ordered Ge₁.₅Si₀.₅C (P3m1, #156), pressure: 2 GPa
functional: LDA
density of states within about 0.2 eV of the Fermi level: 0.303 states/eV per atom

TaWS₂Se₂, two-dimensional crystal, uniaxial strain ε_yy = -0.8%, y in-plane and ⊥ shortest lattice vector
functional: PBE
density of states within about 0.2 eV of the Fermi level: 0.446 states/eV per atom
energy relative to the unstrained cell: 0.799 meV/atom
uniaxial stress, positive in tension: -0.908 N/m

tetragonal rutile vanadium dioxide, +1% strain applied along the [100] axis
functional: PBE
density of states within about 0.2 eV of the Fermi level: 0.463 states/eV per atom
spin polarisation near the Fermi level: 97.21 %
largest spin moment on one atom: 1.175 μB

ZrTaGe2 (Pmmm)
functional: MS2
remark: doubtful: the average over energy may be far from the value at the Fermi level itself, and can even change the other way
density of states within about 0.2 eV of the Fermi level: 0.510 states/eV per atom

L12 Fe₃Pt, +2.4% biaxial strain parallel to (001)
functional: PBEsol
density of states within about 0.2 eV of the Fermi level: 1.112 states/eV per atom
mean Fermi velocity: 3.135 10⁵ m/s
spin polarisation near the Fermi level: -50.47 %
largest spin moment on one atom: 2.658 μB
energy relative to the unstrained cell: 3.425 meV/atom
mean in-plane stress, positive in tension: 1.165 GPa
experimental value: unstrained Fe3Pt (Cu3Au type, Pm-3m): ordered moment = 2.7 μB (for Fe, 4.2 K, atomically ordered)

ordered Hf₀.₅Zr₀.₅N (C2/m, #12)
functional: PBE
density of states within about 0.2 eV of the Fermi level: 0.253 states/eV per atom

CoNi2Si6 (P-3m1), +0.5% biaxial strain in the (0001) plane
functional: PBE
density of states within about 0.2 eV of the Fermi level: 0.204 states/eV per atom
energy relative to the unstrained cell: 0.678 meV/atom
mean in-plane stress, positive in tension: 1.690 GPa

Ti₄GeCSn₂ (Pm, #6)
functional: PBE
density of states within about 0.2 eV of the Fermi level: 0.718 states/eV per atom

VTaCSi (R3m, #160), pressure: 10 GPa
functional: r²SCAN
density of states within about 0.2 eV of the Fermi level: 0.886 states/eV per atom
mean Fermi velocity: 3.481 10⁵ m/s

hcp iron, uniaxial ε_[112̄0] = +3%, ε_⊥ = 0
functional: PBEsol
remark: doubtful
density of states within about 0.2 eV of the Fermi level: 1.291 states/eV per atom
mean Fermi velocity: 3.491 10⁵ m/s

MoSiC₂ (P4̄m2, #115)
functional: PBE
density of states within about 0.2 eV of the Fermi level: 0.696 states/eV per atom
mean Fermi velocity: 3.792 10⁵ m/s

NiCu₂AuSn₂ (I4mm, #107), fixed AgCu₂AuSn₂ cell
functional: PBEsol
density of states within about 0.2 eV of the Fermi level: 0.480 states/eV per atom
Drude plasma energy (mean over directions): 6.098 eV
Drude plasma energy (in the basal plane): 6.296 eV
Drude plasma energy (along c): 5.681 eV
resistivity times mean free path, ρλ (mean over directions): 9.955 10⁻¹⁶ Ω m²
resistivity times mean free path, ρλ (in the basal plane): 9.450 10⁻¹⁶ Ω m²

Nb₃ZrCN₃ (Pm, #6), +2.4% biaxial strain parallel to (001)
functional: PBEsol
density of states within about 0.2 eV of the Fermi level: 0.437 states/eV per atom
energy relative to the unstrained cell: 23.84 meV/atom
mean in-plane stress, positive in tension: 14.20 GPa

NiAs-type SnCu
functional: PBE
density of states within about 0.2 eV of the Fermi level: 0.333 states/eV per atom
mean Fermi velocity: 11.07 10⁵ m/s

LiNi₃Cu₃Ge (Amm2, #38)
functional: r²SCAN
density of states within about 0.2 eV of the Fermi level: 0.460 states/eV per atom

W (Im-3m), +1% biaxial strain in the (001) plane
functional: PBEsol
density of states within about 0.2 eV of the Fermi level: 0.458 states/eV per atom
mean Fermi velocity: 8.051 10⁵ m/s
mean in-plane stress, positive in tension: 5.377 GPa